Simulation summary

Crystal, System, Method, Remark, log10 k (k in s⁻¹) at 400 °C, log10 k (k in s⁻¹) at 600 °C, log10 k (k in s⁻¹) at 800 °C, log10 k (k in s⁻¹) at 1000 °C
otherwise hydrogen-terminated Si(001) 2x1 surface, "reaction AsH2* + H* → AsH* + H2(g) (elimination from an adsorbed fragment; the group's H leaves with the other site's H, and its As atom bonds to that site) at the two atoms of one dimer (Si-AsH2 and Si-H), 2.36 nm² surface cell", transition-state theory on HSE06-D3(BJ)//r2SCAN+rVV10, not checked against measurements; a structure isn't fully relaxed, -3.9, 0.4, 3.2, 5.0